Formula & Symmetry & Functional & Formation energy from the elements [eV atom⁻¹] \\
\hline
ZnPt(CN)₄ & P4/nmm & r2SCAN & 0.1 \\